DFT results

With r2SCAN, we obtain for BaPdCuAl5 (Imm2) a volume of 19.3 Å3/atom.